Simulation summary

Calculations on an extra Ca atom in silicon-rich hydrogenated amorphous silicon nitride (SiN:H) with 13% H (charge +2, Fermi level at mid-gap, mean over cells' lowest sites) with r²SCAN (remark: not checked against measurements; the glass is a bond-switching model) yield a solution energy (against bulk Ca) of -0.74 eV and a solution energy (against a free Ca atom) of -2.85 eV. Calculations on Sb6/4H-SiC(0001):H (one H on each top-layer Si) (lowest total energy among the structures sampled, no cluster-surface reaction) with PBEsol (remark: the same calculation in r2SCAN+rVV10 missed its lab check; rests on an intact structure that is metastable against reacting with the surface) yield a binding energy per atom against isolated adatoms (positive if bound) of 2.55 eV and an energy to detach one atom as an isolated adatom of 3.16 eV. Calculations on an O atom (neighbours Zn at 1.96 Å (which has 4 O), Zn at 1.97 Å (3 O), Zn at 2.05 Å (4 O), Zn at 2.09 Å (4 O); 2.95 Å from the defect) at an O vacancy (charge 0; the missing O was bonded to 2 Ga and 1 Zn; nearest metals Ga at 1.6 Å, Ga at 1.8 Å, Zn at 2.5 Å, Zn at 3.0 Å and Zn at 3.4 Å) in amorphous GaZnO_x (Ga/Zn = 1/5) with LAK ΔSCF on r2SCAN geometries (remark: not checked against measurements; a learned potential made the glass) yield a core-level O 1s binding-energy shift (relative to its element's mean in the defect-free film) of 0.15 eV. Calculations on a surface O atom (bonded to Hf, and to Hf of the adsorbate; accepting an H bond from O; level with the adsorbate-free surface's top heavy atom) beside the adsorbed product of the step O-Hf(NEtMe)3* + O → O-Hf(NEtMe)2(NMeCHMe)* + OH (earlier: Hf(NEtMe)4 binds at O-H and loses NEtMe as HNEtMe) on hydroxylated (-111) surface of monoclinic HfO2 with 2.3 terminal and 2.3 bridging OH groups per nm² (θ = 0.76 nm⁻²) with r2SCAN ΔSCF on r2SCAN+rVV10 geometries (remark: its lab check passed, but had no case like this; the product may have lower forms) yield a core-level O 1s binding energy (from the vacuum level of the adsorbate-free surface, calibrated to one measured line) of 534.97 eV, a core-level O 1s binding-energy shift (relative to the substrate's own line) of -0.23 eV, an initial-state part of the O 1s shift (relative to the substrate's own line) of -0.19 eV and a final-state (screening) part of the O 1s shift (relative to the substrate's own line) of -0.04 eV. Calculations on an O atom (neighbours In at 2.01 Å (which has 5 O), In at 2.05 Å (6 O), In at 2.24 Å (5 O); 3.49 Å from the defect) at an O vacancy holding one H (charge -1; as H on metal; the missing O was bonded to 3 In; nearest metals In at 2.0 Å, In at 2.1 Å, In at 2.3 Å, In at 3.1 Å and In at 3.3 Å) in amorphous oxide with a metal composition of In:Ga:Zn = 4:1:1 with HSE06 on r2SCAN geometries (remark: such values missed their lab check; a learned potential made the glass; metals trap two of the electrons, and in HSE06 such forms are almost never as stable as charge +1; includes a lasting rearrangement of the glass) yield a quadrupole coupling C_Q of ¹⁷O of -5.75 MHz and a field-gradient asymmetry η of 0.72. Calculations on Ru on Ni's site in NiSi2 in Fm-3m (rich limits set by the pure elements or spontaneous vacancies, ignoring other compounds) with RPBE on r2SCAN geometries (remark: not checked against measurements) yield a solution energy (Ni-rich, Ru from bulk Ru) of -0.46 eV and a solution energy (Si-rich, Ru from bulk Ru) of -1.40 eV. Calculations on SiCl4 on Si-terminated tetragonal MoSi2(112) with 8.1 CO nm⁻² preadsorbed (A = 1.24 nm²) with r2SCAN+rVV10//rev-vdW-DF2 (remark: the same calculation in rev-vdW-DF2 missed its lab check on clean surfaces; the surface itself rearranges; the layer rearranges into a lower form than its reference; an adsorbed state may be short-lived; the layer has a lower arrangement that the search missed; may include a further rebuilding of the surface) yield an adsorption energy (negative if bound) of -0.54 eV and a change in adsorption energy from the clean surface (positive if weaker) of -0.11 eV. With HSE06, we obtain for Fe on Ga's site next to Mg on Ga's site in beta-Ga2O3 in C2/m (charge +1, spin 3/2, on the Ga site with 6 O at a mean 2.00 Å and the Ga site with 6 O at a mean 2.00 Å, about C1 symmetry, nucleus: O with 1 Fe at 1.86 Å and 2 Ga at 1.89 to 1.91 Å, 1.86 Å from the atom with the most spin) (remark: the ground state is unsure) a principal ¹⁷O hyperfine value (smallest in size) of 2.18 MHz, a principal ¹⁷O hyperfine value (middle in size) of -5.89 MHz, a principal ¹⁷O hyperfine value (largest in size) of -16.1 MHz and a core-polarization part of the isotropic ¹⁷O hyperfine coupling of 1.68 MHz. Calculations on a threefold-coordinated Ge atom bonded to three Si atoms near the interface of strain-relaxed Si0.75Ge0.25(001) with SiO2 (0.5 Å into the Si0.75Ge0.25 from interface 2, total charge 0, reaction: Ge• + HF → Ge-F + H) with HISS + transition-state theory with a kT/h prefactor (remark: one path at one site in one model; the released atom ends up bonded, not free; the products have a lower arrangement; not checked against measurements) yield a log10 of the zero-point-corrected reverse rate per second (at 125 °C) of -5.2 and a log10 of the zero-point-corrected reverse rate per second (at 400 °C) of 2.4. Calculations on the band of the symmetric Mo-C stretch of C bonded to three Mo and O (one mode per cell) at the reacting site after the step CoCp(CO)2 → Co(C5H5)(CO)* + CO* on pristine Mo(110) slab (simulation cell of 1.1 nm²) with r2SCAN+rVV10 (remark: the product may have lower forms) yield a mean length of the stretching bonds of 2.088 Å, a Cartesian force constant between the bond's two atoms (along the bond) of 10.4 eV/Å² and a share of the named motion in the band of 71 %. With PBEsol on HSE06 geometries, we obtain for Hf on Al's site next to interstitial H in wurtzite AlN in P63mc (charge -1, spin 1/2, about C1 symmetry, nucleus: Al with 4 N at 1.88 to 1.95 Å, 3.01 Å from the atom with the most spin) (remark: the isotropic part lacks core polarization) an isotropic ²⁷Al hyperfine coupling a of 13.3 MHz and an axial ²⁷Al hyperfine coupling b (A∥ = a + 2b) of 7.86 MHz. With r²SCAN, we obtain for Al on C's site next to a vacancy of C in C in Fd-3m (net spin 1 μB at charge -2 and 0 μB at charge -3) (remark: an unsure charge correction; such values missed their lab check) an effective phonon energy (charge -2, along the -2/-3 configuration coordinate) of 92 meV, a relaxation energy (charge -3, from the geometry of charge -2) of 0.03 eV, a Huang Rhys factor (charge -3, from the geometry of charge -2) of 0.33, an effective phonon energy (charge -3, along the -2/-3 configuration coordinate) of 98 meV and an emission width at 0 K (electron capture at charge -2) of 0.14 eV.